Calculated properties

Q: What does HSE06 on r2SCAN+rVV10 geometries give for polar o-ZrO2 with 6.25% of the cations replaced by Be and 3.12% of the O sites left vacant as compensation (zero stress, one Zr30Be2O62 SQS supercell, best unconstrained minimum-energy path found for switching 32 f.u.) (remark: not checked against measurements)?
A: The energy barrier to polarisation reversal, ΔEb is 46.1 meV per formula unit.

Q: What does DFT-LDA give for polar o-HfO2 with 3.12% of the cations replaced by Sr and 1.56% of the O sites left vacant as compensation ((111) film under -3% biaxial strain, one quasirandom Hf31SrO63 supercell, lowest of the unconstrained polarization-reversal paths found, 32 f.u. reversed) (remark: not checked against measurements; the path passes a structure below both polar states)?
A: The energy barrier to polarisation reversal, ΔEb is 22.8 meV per formula unit.

Task: estimate the r²SCAN result for the polar o-phase of HfO2 (Pca2₁) (stress-free, lowest unconstrained path found for polarization reversal in 32 formula units) (remark: not checked against measurements).
Answer: energy barrier to polarisation reversal, ΔEb 65.4 meV per formula unit

Task: estimate the r2SCAN+rVV10 result for In-doped wurtzite GaN with In on 25% of cation sites (unstressed, one Ga36In12N48 SQS, uniform polarity inversion across the flat-layer hexagonal state) (remark: not checked against measurements).
Answer: energy barrier to polarisation reversal, ΔEb 439.1 meV per formula unit, energy of the switched state referenced to the as-built state, dopants staying on the same sites 0.7 meV per formula unit and switched charge density along c divided by two (Ps) 126.2 μC/cm2

Task: estimate the r²SCAN result for Lu-doped wurtzite AlN with Lu on 33.3% of cation sites ((0001) film under -1% biaxial strain, one quasirandom Al32Lu16N48 supercell, lowest of the unconstrained polarization-reversal paths found, 48 f.u. reversed) (remark: not checked against measurements).
Answer: energy barrier to polarisation reversal, ΔEb 49.3 meV per formula unit

Task: estimate the DFT-LDA result for Mg-doped wurtzite ZnO with Mg on 50% of cation sites (unstressed, one Zn24Mg24O48 SQS, uniform polarity inversion across the flat-layer hexagonal state) (remark: not checked against measurements).
Answer: energy barrier to polarisation reversal, ΔEb 31.7 meV per formula unit and energy of the switched state referenced to the as-built state, dopants staying on the same sites 0.0 meV per formula unit

Q: What does r²SCAN give for polar orthorhombic (Pca21) Hf0.75Zr0.25O2 with uncompensated vacancies on 3.12% of the O sites (stress-free, one quasi-random Hf24Zr8O62 cell, uniform polarization reversal through the tetragonal structure) (remark: not checked against measurements)?
A: The energy barrier to polarisation reversal, ΔEb is 68.2 meV per formula unit, the energy of the switched state referenced to the as-built state, dopants staying on the same sites is 1.2 meV per formula unit and the switched charge density along c divided by two (Ps) is 53.0 μC/cm2.

Q: What does DFT-LDA give for Nb/N co-substituted polar orthorhombic HfO2, Nb at 6.25% of the cation sublattice and N at 3.12% of the anion sublattice (0 GPa, one Hf30Nb2O62N2 quasirandom supercell, spatially uniform +P to −P switching, tetragonal pathway) (remark: not checked against measurements; the tetragonal structure is distorted)?
A: The energy barrier to polarisation reversal, ΔEb is 75.5 meV per formula unit, the energy of the switched state referenced to the as-built state, dopants staying on the same sites is -3.3 meV per formula unit and the switched charge density along c divided by two (Ps) is 56.7 μC/cm2.

Q: What does GGA-PBEsol give for polar o-ZrO2 with 6.25% of the cations replaced by Sc and 1.56% of the O sites left vacant as compensation (ε = +3% (biaxial), (111) film, Zr30Sc2O63 SQS supercell, uniform P reversal along the tetragonal-mediated path) (remark: not checked against measurements; the polar phase is strongly distorted; probably an upper bound; the tetragonal structure is distorted)?
A: The energy barrier to polarisation reversal, ΔEb is 17.1 meV per formula unit.

Q: What does HSE06 on r2SCAN+rVV10 geometries give for Gd/F co-substituted polar orthorhombic ZrO2, Gd at 3.12% of the cation sublattice and F at 1.56% of the anion sublattice (cell relaxed to zero stress, single Zr31GdO63F SQS, all units switched together through Pbcm, oxygen penetrating the cation planes) (remark: not checked against measurements)?
A: The energy barrier to polarisation reversal, ΔEb is 160.2 meV per formula unit.

Task: estimate the r2SCAN+rVV10 result for the polar o-phase of Hf0.5Zr0.5O2 (Pca2₁) (ε = -1% (biaxial), (001) film, Hf16Zr16O64 SQS supercell, uniform P reversal along the tetragonal-mediated path) (remark: not checked against measurements).
Answer: energy barrier to polarisation reversal, ΔEb 65.2 meV per formula unit and switched charge density along c divided by two (Ps) 57.2 μC/cm2

Q: What does r2SCAN+rVV10 give for vacancy-compensated Y-doped Pca2₁ HfO2 (Y on 6.25% of cation sites, vacancies on 1.56% of O sites) with the dopants filling adjacent cation planes normal to b in turn (stress-free Hf30Y2O63 supercell, uniform polarization switching through the Pbcm phase, oxygen passing through the cation planes) (remark: not checked against measurements)?
A: The energy barrier to polarisation reversal, ΔEb is 166.3 meV per formula unit, the energy of the switched state referenced to the as-built state, dopants staying on the same sites is -0.1 meV per formula unit and the switched charge density along c divided by two (Ps) is 67.0 μC/cm2.

Task: estimate the HSE06 on r2SCAN+rVV10 geometries result for wurtzite Al0.75Sc0.25N:Ge with 18.8% cation-site substitution and 6.25% of cation sites vacant for charge compensation (zero stress, one Al24Sc12Ge9N48 SQS supercell, best unconstrained minimum-energy path found for switching 48 f.u.) (remark: not checked against measurements).
Answer: energy barrier to polarisation reversal, ΔEb 49.4 meV per formula unit

Q: What does GGA-PBEsol give for polar orthorhombic (Pca21) HfO2 with Ce on 12.5% of the cation sites, with the dopants filling adjacent cation planes in turn, normal to the polar phase's b axis (stress-free, Hf28Ce4O64 cell, uniform polarization reversal with oxygen crossing the cation planes, through Pbcm) (remark: not checked against measurements)?
A: The energy barrier to polarisation reversal, ΔEb is 162.0 meV per formula unit, the energy of the switched state referenced to the as-built state, dopants staying on the same sites is -0.2 meV per formula unit and the switched charge density along c divided by two (Ps) is 72.2 μC/cm2.

Q: What does r²SCAN give for wurtzite ZnO with Cd on 25% of the cation sites (stress-free, one quasi-random Zn36Cd12O48 cell, uniform polarization reversal through the layered hexagonal structure) (remark: not checked against measurements)?
A: The energy barrier to polarisation reversal, ΔEb is 105.1 meV per formula unit, the energy of the switched state referenced to the as-built state, dopants staying on the same sites is 0.8 meV per formula unit and the switched charge density along c divided by two (Ps) is 78.6 μC/cm2.

Task: estimate the GGA-PBEsol result for B-doped wurtzite AlN with B on 4.17% of cation sites ((0001) film under -3% biaxial strain, one quasirandom Al46B2N48 supercell, lowest of the unconstrained polarization-reversal paths found, 48 f.u. reversed) (remark: not checked against measurements).
Answer: energy barrier to polarisation reversal, ΔEb 96.1 meV per formula unit

Q: What does DFT-LDA give for wurtzite-type GaN with calcium substituted on 8.33% and titanium on 8.33% of the cation sites (zero stress, one Ga40Ca4Ti4N48 SQS supercell, best unconstrained minimum-energy path found for switching 48 f.u.) (remark: not checked against measurements)?
A: The energy barrier to polarisation reversal, ΔEb is 90.9 meV per formula unit.

Task: estimate the r2SCAN+rVV10 result for polar o-ZrO2 with 6.25% of the cations replaced by Gd and 1.56% of the O sites left vacant as compensation (ε = 0% (biaxial), (111) film, Zr30Gd2O63 SQS supercell, uniform P reversal along the tetragonal-mediated path) (remark: not checked against measurements).
Answer: energy barrier to polarisation reversal, ΔEb 28.5 meV per formula unit, energy of the switched state referenced to the as-built state, dopants staying on the same sites 15.8 meV per formula unit, switched charge density along c divided by two (Ps) 47.6 μC/cm2 and spontaneous polarization along the film normal 27.7 μC/cm2

Task: estimate the r²SCAN result for polar orthorhombic (Pca21) ZrO2 with Ga on 12.5% of the cation sites and compensating vacancies on 3.12% of the O sites (stress-free, one quasi-random Zr28Ga4O62 cell, uniform polarization reversal with oxygen crossing the cation planes, through Pbcm) (remark: not checked against measurements; the polar phase is strongly distorted; includes an atom's hop to another site).
Answer: energy barrier to polarisation reversal, ΔEb 152.6 meV per formula unit, energy of the switched state referenced to the as-built state, dopants staying on the same sites 22.0 meV per formula unit and switched charge density along c divided by two (Ps) 78.6 μC/cm2

Task: estimate the HSE06 on r2SCAN+rVV10 geometries result for polar orthorhombic (Pca21) ZrO2 with Y on 6.25% of the cation sites, compensating vacancies on 1.56% of the O sites and uncompensated vacancies on 3.12% of the O sites (stress-free, one quasi-random Zr30Y2O61 cell, lowest unconstrained path found for polarization reversal in 32 formula units) (remark: not checked against measurements; the saddle is unconfirmed; a path that begins at a vacancy wasn't tried).
Answer: energy barrier to polarisation reversal, ΔEb 43.2 meV per formula unit

Q: What does r2SCAN+rVV10 give for polar o-Hf0.5Zr0.5O2 with 6.25% of the cations replaced by La and 1.56% of the O sites left vacant as compensation (ε = -3% (biaxial), (001) film, Hf15Zr15La2O63 SQS supercell, uniform P reversal, spacer and polar layers trading places) (remark: not checked against measurements)?
A: The energy barrier to polarisation reversal, ΔEb is 70.7 meV per formula unit, the energy of the switched state referenced to the as-built state, dopants staying on the same sites is 49.1 meV per formula unit and the switched charge density along c divided by two (Ps) is 58.8 μC/cm2.

Task: estimate the r2SCAN+rVV10 result for N-doped Pca2₁ HfO2 with N substituting on 6.25% of the anion sublattice and compensating O vacancies on 3.12% of O sites (stress-free Hf32O58N4 supercell, uniform polarization switching through the Pbcm phase, oxygen passing through the cation planes) (remark: not checked against measurements).
Answer: energy barrier to polarisation reversal, ΔEb 199.4 meV per formula unit, energy of the switched state referenced to the as-built state, dopants staying on the same sites 19.0 meV per formula unit and switched charge density along c divided by two (Ps) 77.0 μC/cm2

Q: What does r²SCAN give for Pca2₁ HfO2 with La on 6.25% and Mo on 3.12% of the cation sites (0 GPa, one Hf29La2MoO64 quasirandom supercell, spatially uniform +P to −P switching, tetragonal pathway) (remark: not checked against measurements)?
A: The energy barrier to polarisation reversal, ΔEb is 47.7 meV per formula unit, the energy of the switched state referenced to the as-built state, dopants staying on the same sites is -11.6 meV per formula unit and the switched charge density along c divided by two (Ps) is 48.7 μC/cm2.

Task: estimate the HSE06 on r2SCAN+rVV10 geometries result for polar o-HfO2 with 3.12% of the cations replaced by Ca and 1.56% of the O sites left vacant as compensation ((111) film under 0% biaxial strain, one quasirandom Hf31CaO63 supercell, lowest of the unconstrained polarization-reversal paths found, 32 f.u. reversed) (remark: not checked against measurements).
Answer: energy barrier to polarisation reversal, ΔEb 51.0 meV per formula unit